First-principles data

* calcium- and zirconium-codoped wurtzite AlN, with 8.33% and 8.33% of cation sites occupied, respectively, (0001) film, equibiaxial strain 0%, one SQS realization, cell contents Al40Ca4Zr4N48: r2SCAN (remark: not checked against measurements) static dielectric constant perpendicular to c at fixed strain 9.03, c-axis static dielectric constant, strain-clamped 11.33
* zinc- and zirconium-codoped wurtzite GaN, with 25% and 25% of cation sites occupied, respectively, unstressed, disorder represented by a single Ga24Zn12Zr12N48 quasirandom cell: r2SCAN (remark: not checked against measurements) static dielectric constant perpendicular to c at fixed strain 12.08, c-axis static dielectric constant, strain-clamped 20.12
* magnesium- and titanium-codoped wurtzite GaN, with 12.5% and 12.5% of cation sites occupied, respectively, unstressed, disorder represented by a single Ga36Mg6Ti6N48 quasirandom cell: r2SCAN (remark: not checked against measurements) static dielectric constant perpendicular to c at fixed strain 10.60, c-axis static dielectric constant, strain-clamped 12.35
* wurtzite Al0.67Sc0.33N with Ca on 8.33% of the cation sites and O on 8.33% of the anion sites, stress-free, one quasi-random Al28Sc16Ca4N44O4 cell: r2SCAN+rVV10 static dielectric constant perpendicular to c at fixed strain 9.68, c-axis static dielectric constant, strain-clamped 12.98
* wurtzite Al0.75Sc0.25N with 2.08% In on the cation sublattice, unstressed, disorder represented by a single Al35Sc12InN48 quasirandom cell: LDA static dielectric constant perpendicular to c at fixed strain 9.48, c-axis static dielectric constant, strain-clamped 12.51
* wurtzite Al0.67Sc0.33N with La on 12.5% of the cation sites, stress-free, one quasi-random Al26Sc16La6N48 cell: r2SCAN static dielectric constant perpendicular to c at fixed strain 12.13, c-axis static dielectric constant, strain-clamped 15.89
* wurtzite AlN with B on 4.17% of the cation sites and Y on 4.17% of the cation sites, stress-free, one quasi-random Al44B2Y2N48 cell: HSE06 static dielectric constant perpendicular to c at fixed strain 8.38, c-axis static dielectric constant, strain-clamped 9.70
* wurtzite GaN with Sc on 33.3% of the cation sites, (0001) film at -1% biaxial strain, one quasi-random Ga32Sc16N48 cell: PBEsol (remark: not checked against measurements) static dielectric constant perpendicular to c at fixed strain 11.07, c-axis static dielectric constant, strain-clamped 13.24
* wurtzite AlN with Si on 6.25% of the cation sites and compensating vacancies on 2.08% of the cation sites, (0001) film at +3% biaxial strain, one quasi-random Al44Si3N48 cell: r2SCAN (remark: not checked against measurements) static dielectric constant perpendicular to c at fixed strain 8.53, c-axis static dielectric constant, strain-clamped 9.98
* lithium- and indium-codoped wurtzite ZnO, with 8.33% and 8.33% of cation sites occupied, respectively, unstressed, disorder represented by a single Zn40Li4In4O48 quasirandom cell: HSE06 (remark: not checked against measurements) static dielectric constant perpendicular to c at fixed strain 8.49, c-axis static dielectric constant, strain-clamped 10.21
* wurtzite AlN with Hf on 6.25% of the cation sites and compensating vacancies on 2.08% of the cation sites, (0001) film at +3% biaxial strain, one quasi-random Al44Hf3N48 cell: r2SCAN+rVV10 (remark: not checked against measurements) static dielectric constant perpendicular to c at fixed strain 8.75, c-axis static dielectric constant, strain-clamped 11.03
* wurtzite AlN with Gd on 16.7% of the cation sites, stress-free, one quasi-random Al40Gd8N48 cell: r2SCAN+rVV10 static dielectric constant perpendicular to c at fixed strain 9.41, c-axis static dielectric constant, strain-clamped 11.41
* zinc- and tantalum-codoped wurtzite GaN, with 33.3% and 16.7% of cation sites occupied, respectively, unstressed, disorder represented by a single Ga24Zn16Ta8N48 quasirandom cell: PBEsol (remark: not checked against measurements) static dielectric constant perpendicular to c at fixed strain 12.32, c-axis static dielectric constant, strain-clamped 15.33
* beryllium- and tin-codoped wurtzite GaN, with 25% and 25% of cation sites occupied, respectively, unstressed, disorder represented by a single Ga24Be12Sn12N48 quasirandom cell: LDA (remark: not checked against measurements) static dielectric constant perpendicular to c at fixed strain 12.10, c-axis static dielectric constant, strain-clamped 13.09
* wurtzite AlN with 33.3% Gd on the cation sublattice, unstressed, disorder represented by a single Al32Gd16N48 quasirandom cell: r2SCAN+rVV10 static dielectric constant perpendicular to c at fixed strain 10.85, c-axis static dielectric constant, strain-clamped 13.77
* wurtzite AlN with 8.33% B on the cation sublattice, unstressed, disorder represented by a single Al44B4N48 quasirandom cell: HSE06 static dielectric constant perpendicular to c at fixed strain 8.05, c-axis static dielectric constant, strain-clamped 9.52
* wurtzite Ga0.75Sc0.25N with Y on 2.08% of the cation sites, stress-free, one quasi-random Ga35Sc12YN48 cell: HSE06 (remark: not checked against measurements) static dielectric constant perpendicular to c at fixed strain 10.18, c-axis static dielectric constant, strain-clamped 12.39
* wurtzite AlN doped with Y (16.7% of all cation sites), with the dopants filling adjacent c-planes in sequence, Al40Y8N48 cell at its equilibrium lattice parameters: HSE06 static dielectric constant perpendicular to c at fixed strain 9.41, c-axis static dielectric constant, strain-clamped 10.01
* wurtzite ZnS with Ca on 16.7% of the cation sites, stress-free, one quasi-random Zn40Ca8S48 cell: LDA (remark: not checked against measurements) static dielectric constant perpendicular to c at fixed strain 8.80, c-axis static dielectric constant, strain-clamped 10.14, ion-clamped dielectric constant perpendicular to c 5.83, optical dielectric constant along the c-axis 5.94
* magnesium- and zirconium-codoped wurtzite GaN, with 16.7% and 16.7% of cation sites occupied, respectively, (0001) film, equibiaxial strain +2%, one SQS realization, cell contents Ga32Mg8Zr8N48: PBEsol (remark: not checked against measurements) static dielectric constant perpendicular to c at fixed strain 11.90, c-axis static dielectric constant, strain-clamped 15.99
* wurtzite ZnO with 4.17% of the anions replaced by Se, Zn48O46Se2 cell at its equilibrium lattice parameters: r2SCAN (remark: not checked against measurements) static dielectric constant perpendicular to c at fixed strain 9.16, c-axis static dielectric constant, strain-clamped 10.20
* wurtzite AlN with zirconium substituted on 6.25% of cation sites and a compensating cation-vacancy concentration of 2.08% of cation sites, (0001) film, equibiaxial strain -1%, one SQS realization, cell contents Al44Zr3N48: PBEsol (remark: not checked against measurements) static dielectric constant perpendicular to c at fixed strain 8.75, c-axis static dielectric constant, strain-clamped 12.53
* wurtzite Al0.67Sc0.33N with 2.08% Lu on the cation sublattice, unstressed, disorder represented by a single Al31Sc16LuN48 quasirandom cell: PBEsol static dielectric constant perpendicular to c at fixed strain 10.07, c-axis static dielectric constant, strain-clamped 14.05
* wurtzite Zn0.67Mg0.33O with 16.7% Be on the cation sublattice, unstressed, disorder represented by a single Zn24Mg16Be8O48 quasirandom cell: LDA (remark: not checked against measurements) static dielectric constant perpendicular to c at fixed strain 7.61, c-axis static dielectric constant, strain-clamped 8.59
* wurtzite Al0.75Sc0.25N with Y on 12.5% of the cation sites, stress-free, one quasi-random Al30Sc12Y6N48 cell: PBEsol static dielectric constant perpendicular to c at fixed strain 10.56, c-axis static dielectric constant, strain-clamped 15.28
* lithium- and silicon-codoped wurtzite GaN, with 2.08% and 4.17% of cation sites occupied, respectively, unstressed, disorder represented by a single Ga45Si2LiN48 quasirandom cell: LDA (remark: not checked against measurements) static dielectric constant perpendicular to c at fixed strain 9.78, c-axis static dielectric constant, strain-clamped 10.81
* gallium- and lanthanum-codoped wurtzite AlN, with 8.33% and 8.33% of cation sites occupied, respectively, unstressed, disorder represented by a single Al40Ga4La4N48 quasirandom cell: r2SCAN+rVV10 static dielectric constant perpendicular to c at fixed strain 9.74, c-axis static dielectric constant, strain-clamped 11.28
* wurtzite GaN with Zn on 8.33% of the cation sites and Nb on 4.17% of the cation sites, stress-free, one quasi-random Ga42Zn4Nb2N48 cell: HSE06 (remark: not checked against measurements) static dielectric constant perpendicular to c at fixed strain 9.95, c-axis static dielectric constant, strain-clamped 11.16
* wurtzite Al0.75Sc0.25N with 8.33% La on the cation sublattice, (0001) film, equibiaxial strain -3%, one SQS realization, cell contents Al32Sc12La4N48: r2SCAN (remark: not checked against measurements) static dielectric constant perpendicular to c at fixed strain 10.68, c-axis static dielectric constant, strain-clamped 13.48
* calcium- and titanium-codoped wurtzite GaN, with 4.17% and 4.17% of cation sites occupied, respectively, unstressed, disorder represented by a single Ga44Ca2Ti2N48 quasirandom cell: r2SCAN (remark: not checked against measurements) static dielectric constant perpendicular to c at fixed strain 10.11, c-axis static dielectric constant, strain-clamped 11.34
* wurtzite AlN with Mg on 16.7% of the cation sites and Si on 16.7% of the cation sites, (0001) film at +1% biaxial strain, one quasi-random Al32Mg8Si8N48 cell: r2SCAN (remark: not checked against measurements) static dielectric constant perpendicular to c at fixed strain 8.33, c-axis static dielectric constant, strain-clamped 9.58
* wurtzite AlN with silicon substituted on 12.5% of cation sites and a compensating cation-vacancy concentration of 4.17% of cation sites, unstressed, disorder represented by a single Al40Si6N48 quasirandom cell: LDA static dielectric constant perpendicular to c at fixed strain 8.28, c-axis static dielectric constant, strain-clamped 9.93